Computed values

aluminum orthoniobate (Pbcn) | r2SCAN | longest distance from Nb to its first shell of neighbours: 2.099 Å